The reaction OH* + CF3COOH → O2CCF3* + H2O on a-SiO₂ (4.1 OH/nm²) (1.45 nm² of surface per supercell) was studied in ωB97M-V//r2SCAN+rVV10 with a CCSD(T) cluster correction (remark: r2SCAN+rVV10 missed its lab check on barriers; one patch of a glass that a learned potential made; the slab has a lower form), where its transition-state energy (relative to the separated reactants) equals 0.27 eV.